Computed values

aqueous reaction Y(OH)2(H2O)-OSi(OH)3 + F⁻ (Y–O cleavage, Y silicate cluster model), 3 added explicit waters, c(etchant) = 1 mol/L, via initial addition of the new group to the metal | ωB97M-V/SMD//B3LYP-D4 (remark: this method missed its lab check; the change with temperature is unreliable; rough, as its top isn't a saddle; the metal has fewer neighbors than in many solids, so may react far more easily than its film; the metal may hold too few waters; ωB97M-V's barriers on metals are below measured ones; forms with a further bridge, which can be much lower, were left out) | Gibbs free energy barrier at 80 °C (largest rise from the reactants or any preceding minimum): 42.5 kJ mol⁻¹ | log10 of the reaction rate per bond in 1/s from the Eyring equation at 80 °C with 1 M etchant: 6.6
wet-etch step in which HF and H3O⁺ in water jointly break the Si-O bond of the SiO2 cluster model SiF3-OSi(OH)3, associative mechanism, 3 additional explicit waters, preformed etchant complex at 1 mol/L | ωB97M-V/SMD//B3LYP-D4 (remark: this method missed its lab check; the change with temperature is unreliable) | Gibbs free energy barrier at 80 °C (largest rise from the reactants or any preceding minimum): 50.8 kJ mol⁻¹ | per-bond log10 TST rate (rate in s⁻¹) for 1 M preassociated etchant at T = 80 °C: 5.4
the aqueous cleavage of the Si-Si bond of SiH2-Si on an edge of a ten-atom cage cut from silicon and capped with H, as on a (100) face (a cluster model of silicon) by water, 3 further explicit waters, in pure water, direct path with no adduct | ωB97M-V/SMD//B3LYP-D4 (remark: this method missed its lab check; the change with temperature is unreliable; rough, as its top isn't a saddle) | Gibbs free energy barrier at 80 °C (largest rise from the reactants or any preceding minimum): 130.8 kJ mol⁻¹ | log10 of the reaction rate per bond in 1/s from the Eyring equation for pure water at 80 °C: -6.5 | Gibbs free energy barrier at 160 °C (largest rise from the reactants or any preceding minimum): 144.4 kJ mol⁻¹ | log10 of the reaction rate per bond in 1/s from the Eyring equation for pure water at 160 °C: -4.5
Si–C bond cleavage in the SiC or SiCO cluster model Si(OH)3-CH2SiH3 by OH⁻ in aqueous solution, 4 additional explicit water molecules, 1 M etchant, associative mechanism | ωB97M-V/SMD//B3LYP-D4 (remark: this method missed its lab check; the change with temperature is unreliable; B3LYP-D4 and ωB97M-V disagree, so the saddle may be misplaced) | Gibbs free energy barrier at 80 °C (largest rise from the reactants or any preceding minimum): 105.6 kJ mol⁻¹ | log10 of the reaction rate per bond in 1/s from the Eyring equation at 80 °C with 1 M etchant: -2.7
aqueous cleavage of the Si-O bond of Si(OH)3-OH by OH⁻, 3 additional explicit water molecules, 1 M etchant, associative mechanism | ωB97M-V/SMD//B3LYP-D4 (remark: this method missed its lab check; the change with temperature is unreliable) | Gibbs free energy barrier at 80 °C (largest rise from the reactants or any preceding minimum): 51.7 kJ mol⁻¹ | log10 of the reaction rate per bond in 1/s from the Eyring equation at 80 °C with 1 M etchant: 5.2
the aqueous oxidation of the Ge-Si bond of GeH(SiH3)2-SiH3 (a cluster model of SiGe) by peracetic acid, 3 further explicit waters, etchant at 1 mol/L, one-step oxidation | ωB97M-V/SMD//B3LYP-D4 (remark: this method missed its lab check; the change with temperature is unreliable; ωB97M-V's barriers for Ge and SiGe are far above those from measured etch rates) | Gibbs free energy barrier at 80 °C (largest rise from the reactants or any preceding minimum): 122.3 kJ mol⁻¹ | log10 of the reaction rate per bond in 1/s from the Eyring equation at 80 °C with 1 M etchant: -5.2
aqueous reaction in which F⁻ breaks the Ge-Ge bond of the Ge model cluster GeH(GeH3)(OH)-GeH3, 3 more waters included explicitly, 1 mol dm⁻³ etchant, proceeds directly with no adduct | ωB97M-V/SMD//B3LYP-D4 (remark: this method missed its lab check; the change with temperature is unreliable; ωB97M-V's barriers for Ge and SiGe are far above those from measured etch rates) | Gibbs free energy barrier at 80 °C (largest rise from the reactants or any preceding minimum): 136.1 kJ mol⁻¹ | log10 of the reaction rate per bond in 1/s from the Eyring equation at 80 °C with 1 M etchant: -7.3
aqueous cleavage of the Si-O bond of Si(OH)-O at a corner of the cube Si8O12, whose other corners bear H (a cluster model of SiO2) by HF with H3O⁺, associative mechanism, 3 additional explicit waters, preformed etchant complex at 1 mol/L | ωB97M-V/SMD//B3LYP-D4 (remark: this method missed its lab check; the change with temperature is unreliable) | Gibbs free energy barrier at 80 °C (largest rise from the reactants or any preceding minimum): 95.2 kJ mol⁻¹ | per-bond log10 TST rate (rate in s⁻¹) for 1 M preassociated etchant at T = 80 °C: -1.2